Simulation summary

We ran r2SCAN+U on NiFeO3 [R3] (at 300 K) and found that its cubic forces at classical thermal displacements percent of harmonic is 17, its four phonon percent of heat carrying phonons scattering is 3 and its tunnelling percent of conductivity is 3.
We ran r2SCAN+U on MnFeTiP$_3$O$_{12}$ [R3c, No. 161] (at 600 K) and found that its cubic forces at classical thermal displacements percent of harmonic is 18, its four phonon percent of heat carrying phonons scattering is 30 and its tunnelling percent of conductivity is 55.
When CsBa2SnS4Cl [I4/mcm] (at 300 K) is calculated with r2SCAN+rVV10, the cubic forces at classical thermal displacements percent of harmonic is 21, the four phonon percent of heat carrying phonons scattering is 8 and the tunnelling percent of conductivity is 15.
We ran DFT-r2SCAN on BiInNi$_2$Zr$_2$ [I$\bar{4}$2d, No. 122] (at 300 K) and found that its cubic forces at classical thermal displacements percent of harmonic is 13, its four phonon percent of heat carrying phonons scattering is 3 and its tunnelling percent of conductivity is 2.